{"formula": "ordered Mg₀.₂₅Zn₀.₇₅O", "sg": "P3m1", "case": "-3.6% biaxial strain in the (11-20) plane, other dimensions held", "xc": "AM05", "hole mass (harmonic mean over directions) [m_e]": 0.854}
{"formula": "β-V2O5", "sg": "P21/m", "xc": "r2SCAN+rVV10", "lowest optical phonon at the zone centre (negative if imaginary) [cm⁻¹]": 101.2}